DFT results

Calculations on Al(C₂H₅)Cl₂* → AlCl₂* + C₂H₅* on Al-terminated NiAl(100) with r²SCAN+rVV10//rev-vdW-DF2 (remark: this method puts whole depositions too far uphill) yield a reaction energy with each species adsorbed separately of 0.11 eV.
Calculations on dissociation of adsorbed Ir(CH<sub>2</sub>CHCHCH) into Ir* and CH<sub>2</sub>CHCHCH* on Ir(100) with rev-vdW-DF2 (remark: this method puts whole depositions too far uphill) yield a reaction energy with each species adsorbed separately of -0.21 eV.
With rev-vdW-DF2, we obtain for Cl atom transfer from adsorbed Al(CH<sub>3</sub>)Cl to the Al-terminated Ni<sub>2</sub>Al<sub>3</sub>(10-11) surface, leaving Al(CH<sub>3</sub>)* (remark: this method puts whole depositions too far uphill) a reaction energy with each species adsorbed separately of -0.47 eV.
With rev-vdW-DF2, we obtain for the elementary step CH<sub>2</sub>CHCH* → CHCHCH* + H* on the Al/Cu-terminated η2-CuAl(001) surface, with cell axes ordered b < c < a (remark: not checked against measurements) a reaction energy with each species adsorbed separately of 0.33 eV.
Calculations on the reaction Br* + H* → HBr(g) (recombinative desorption) at the two atoms of one dimer (Ge-Br and Sn-H) on (001)-(2×1) surface of Ge, clean away from the reaction site (surface supercell of 2.56 nm²) with RPBE//r²SCAN+rVV10 (remark: not checked against measurements) yield a reaction energy ΔE<sub>r</sub> to the isolated products of 1.06 eV, a reaction energy, final state = products on the surface before desorption of 1.09 eV and an energy cost of desorbing the gaseous product from the surface of -0.03 eV.
With optB88-vdW//rev-vdW-DF2, we obtain for the step Zn(N,N'-dimethylacetamidinate)(C<sub>2</sub>H<sub>5</sub>)* → Zn(N,N'-dimethylacetamidinate)* + C<sub>2</sub>H<sub>5</sub>* on Ni(111) (Me-amd: N,N'-dimethylacetamidinate) (remark: this method puts whole depositions too far uphill) a reaction energy with each species adsorbed separately of 0.16 eV.
With rev-vdW-DF2//r²SCAN+rVV10, we obtain for the ligand transfer F* + SiF2Cl2 → Cl* + SiF3Cl, which hands Cl to a top La atom (originally bonded to 9 F) on LaF<sub>3</sub>(0001) surface (cell area 1.33 nm²) (remark: not checked against measurements; other bonds change too) an overall reaction energy, separated reactants to separated products of -0.61 eV, a reaction energy from the separated reactants to the adsorbed products, before desorption of -0.97 eV and a desorption energy of the gaseous reaction product of 0.36 eV.
Calculations on the dissociation of adsorbed CHCCHCCHO into adsorbed CHCCHCCO and H on Rh(100) with rev-vdW-DF2 (remark: not checked against measurements) yield a reaction energy with each species adsorbed separately of 0.00 eV.